DFT results

compound; symmetry; system; method; remark; result
Hg3 Se2 Sn1 Te2; P4/mmm; -; PET-OMAD-S (machine-learned potential); -; bulk modulus 60 GPa
C1 Cu1 N1 Te1; P63mc; -; DFT-PBEsol; -; "direction-averaged hole mass mh (harmonic mean) 0.343 m_0; shear modulus (VRH average) 14.24 GPa; polycrystalline Young's modulus (Hill) 38.45 GPa; elastic stiffness c11 52.23 GPa; elastic stiffness c12 28.78 GPa"
As2 Nb1 Si2 Ti1; P4mm; -; PET-OMAD-S (machine-learned potential); without LO-TO splitting; highest phonon wavenumber at q = 0 (without LO–TO splitting) 411 cm-1
Ti5Mo4Cu; P4/mmm; -; PET-OMat-S (machine-learned potential); -; heat of formation -0.07 eV atom⁻¹
Co2 Fe5 Ni1; Cmm2; -1% [100] uniaxial strain; DFT-PBEsol; -; "near-Fermi-level density of states (DOS, window half-width ≈ 0.2 eV) 1.149 states/eV per atom; DOS spin polarization near EF -32.73 %; largest atomic spin magnetic moment 2.398 μ_B; E(ε) − E(0) 0.350 meV per atom; stress along the uniaxial loading direction (positive for tension) -1.033 GPa"
ScPd2Ga4; R-3m; -2% uniaxial strain along [11-20]; DFT-HSE06; -; volume 16.7 Å³/atom
Fe2 La3 N6; I4/mmm; in the La3V2N6 lattice; DFT-PBEsol; -; net magnetization 0.46 Bohr magnetons per atom
Sn4GeTe5; I4; -; GLLB-SC; -; computed minimum direct energy gap 0.893 eV